Computed values

The initial uptake of tetrakis(ethylmethylamido)hafnium after the inhibitor 3-hexyne (100 Pa; a full layer wherever it stays) on bare W(110) versus amorphous SiO2 with 4.1 OH per nm² (precursor at 10 Pa) was studied in transition-state theory on optB88-vdW//r2SCAN+rVV10 (no better than guessing on published processes) (remark: r2SCAN+rVV10 missed its lab check on sticking probabilities; first steps on ideal surfaces, not a film's selectivity; one patch of a glass that a learned potential made; the slab has a lower form; this approach missed its lab check on selectivity; uptake on SiO2 may be too high; uptake on W(110) is rough), where its log10 of the uptake rate on W(110) over that on SiO2 (150 °C) equals -23.6, its log10 of the uptake rate on W(110) over that on SiO2 (250 °C) equals -21.3 and its log10 of the uptake rate on W(110) over that on SiO2 (350 °C) equals -19.6.
A Ga atom (neighbours O at 1.83, 1.84, 1.86 and 1.90 Å; nearest metal Zn at 3.02 Å; 4.4 Å from the defect) at an O vacancy (charge +1; the missing O was bonded to 2 Ga and 2 Zn; nearest metals Zn at 1.8 Å, Ga at 2.1 Å, Ga at 2.4 Å, Zn at 2.6 Å and Ga at 3.1 Å) in a-InGaZnO4 at a low density of 5.53 g/cm³ was studied in HSE06 on r2SCAN geometries (remark: not checked against measurements; a learned potential made the glass; this method's Ga and In couplings were 30 to 70% too small in two measured radicals; the isotropic part lacks core polarization; this form is never the stable one in HSE06), where its isotropic ⁶⁹Ga hyperfine coupling equals 32.1 MHz, its principal ⁶⁹Ga hyperfine value (smallest in size) equals 29.1 MHz, its principal ⁶⁹Ga hyperfine value (middle in size) equals 29.2 MHz and its principal ⁶⁹Ga hyperfine value (largest in size) equals 37.8 MHz.
Within PBEsol + transition-state theory with r2SCAN vibrations, Al_Ni–V_Ni defect complex in Al3Ni (Pnma, #62) (remark: the same calculation in r2SCAN missed its lab check on diffusion in compounds; a lower path may exist) is found to have a log10 of the defect's own diffusion coefficient in cm²/s at 300 °C (along a) of -25.2.
Within LC-ωPBE-D3(BJ)/SMD//B3LYP-D4, the aqueous oxidation of the Si-Si bond of Si(SiH3)(PH2)(OH)-SiH3 (a cluster model of silicon with phosphorus) by peracetic acid (microsolvated by 3 additional H2O, c(etchant) = 1 mol/L, oxidation in multiple steps) (remark: this method missed its lab check) is found to have a Gibbs energy of the reactant complex relative to the separated reactants (25 °C) of 19.0 kJ/mol, a Gibbs energy of the first transition state relative to the separated reactants (Si-O forms and H transfer, 25 °C) of 77.9 kJ/mol, a Gibbs energy of the intermediate relative to the separated reactants (adduct, 25 °C) of 78.5 kJ/mol, a Gibbs energy of the second transition state relative to the separated reactants (Si-O forms, Si-Si breaks and O-O breaks, 25 °C) of 106.2 kJ/mol and a Gibbs energy of the product complex relative to the separated reactants (25 °C) of -499.5 kJ/mol.
the reaction MoH2(Cp)* → MoH(Cp)* + H* on Mo(110) was studied in rev-vdW-DF2 (remark: this method puts whole depositions too far uphill), where its reaction energy (each species adsorbed separately) equals -0.16 eV.
Within r2SCAN+rVV10, polar orthorhombic HfO2 containing Ce on 12.5% of the cation sites in a planar arrangement, adjacent cation planes normal to the a axis being filled in turn (unstrained Hf28Ce4O64 supercell) is found to have a density of 10.021 g/cm³ and an effective polar phonon frequency of 295 cm-1.
Within r²SCAN, decohesion between adjacent (111) planes in titanium disilicide (Fddd, #70) (structure type C54, axis convention c > a > b, cut across a 0.28 Å interlayer gap, each face ending in Si atoms) is found to have a density of broken bonds of 57.7 per nm² and a longitudinal elastic stiffness along the plane's normal of 308 GPa.
Bis(ethylbenzene)molybdenum adsorbed on a full inhibitor layer of butanal (bound by butanal → C4H7O* + ½ H2; 5.6 per nm²), less one molecule per cell, on bare TiN(100) surface (1.78 nm² supercell) was studied in rev-vdW-DF2//r2SCAN+rVV10 (remark: not checked against measurements), where its molecular adsorption energy (negative if bound) equals -0.77 eV.